Calculated properties

[r²SCAN+rVV10] lead cadmium oxide (PbCd₂O₄) (Pbam, no. 55): net magnetic moment = 0.0 μB per atom
[r2SCAN] Zr2Pt (Fd-3m): net magnetic moment = 0.0 μB per atom